Computed values

With ωB97M-V//ωB97X-D3(BJ), we obtain for the gas-phase dissociative electron attachment e⁻ + MoMe5 → MoMe4 + CH3⁻ (remark: not checked against measurements) a reaction threshold energy from thermochemistry at 0 K of 1.17 eV.

Calculations on a Cr–B defect pair (Cr$_{\mathrm{i}}$–B$_{\mathrm{Si}}$) in Si (charge +1, spin 2, about Cs symmetry) with HSE06 yield a combined contribution of all boron atoms to the net spin magnetisation of -0.01 electrons, a combined contribution of all chromium atoms to the net spin magnetisation of 3.46 electrons and a combined contribution of all silicon atoms to the net spin magnetisation of 0.54 electrons.

Calculations on polar orthorhombic ZrO$_{2}$ (space group Pca2_1) with 12.5% of the cations replaced by Y and 12.5% by Nb (stress-free, one quasi-random Zr24Y4Nb4O64 cell) with HSE06 on r2SCAN+rVV10 geometries (remark: not checked against measurements) yield a calculated bandgap (counting any defect levels) of 4.59 eV.

Calculations on gaseous Ta(NtBu)(NEt2) (name: (tert-butylimido)(diethylamido)tantalum) with binary-encounter-Bethe (BEB) theory on Hartree-Fock orbitals with an ωB97M-V threshold (remark: not checked against measurements; Hartree-Fock's electronic state may differ from DFT's) yield a total EI cross section (50 eV) of 28.9 Å², a total EI cross section (70 eV) of 30.4 Å², a total EI cross section (100 eV) of 29.5 Å², a total EI cross section (200 eV) of 23.3 Å², a total EI cross section (500 eV) of 13.7 Å² and a total EI cross section (1000 eV) of 8.27 Å².

With r2SCAN ΔSCF, we obtain for substitutional Se (Se$_{\mathrm{Ge}}$) in Ge (at the measured lattice, charge 0, atom: Ge with 3 Ge at 2.44 Å and 1 Se at 2.58 Å, 2.6 Å from the defect) (remark: such values missed their lab check; one k-point can split like atoms by about 0.3 eV) a Ge 2p BE shift due to initial-state effects, relative to the perfect lattice of 0.46 eV.

With PBEsol ΔSCF on HSE06 geometries, we obtain for a Si atom (bonded to 1 O at 1.64 Å and 3 N at 1.71 to 1.77 Å; 2.4 Å into the amorphous Si3N4 from the interface) in a stack of SiO2 on Si3N4 (remark: atoms' shifts narrowly missed their lab check; one small model of the interface; the frozen core made Si's shifts 12% too large in test molecules) a Si 2p BE shift (reference: mean peak position inside the amorphous Si$_{3}$N$_{4}$ film) of 0.64 eV, an initial-state (IS) term of the Si 2p core-level shift (CLS) with the mean line inside the amorphous Si$_{3}$N$_{4}$ taken as zero of 0.45 eV and a final-state (relaxation) component of the Si 2p chemical shift referenced to the mean peak position inside the amorphous Si$_{3}$N$_{4}$ of 0.19 eV.

Calculations on rutile TiO2 with 2 Y for Ti and 1 O vacancy in 16 formula units (lowest arrangement found, stress-free, space group P1, the ideal rutile cell's axes a ≤ b) with r2SCAN+rVV10 (remark: not checked against measurements; the rutile cell is partly reconstructed; the rutile cell can't hold a distortion that may lower it; undoped rutile TiO2 comes out much too soft; includes local shifts around the defects) yield a mean Ti polar displacement along the a axis of 0.051 angstrom, a polar displacement parallel to b averaged over titanium sites of 0.043 angstrom and a site-averaged Ti polar displacement δ$_{c}$ of 0.029 angstrom.

Calculations on SF6 adsorbed on bare bixbyite In2O3(111) (coverage 0.56 per nm², intact) with rev-vdW-DF2//r2SCAN+rVV10 (remark: not checked against measurements) yield an E$_{slab}$+ads − E$_{slab}$ − E$_{ads}$,free of -0.26 eV.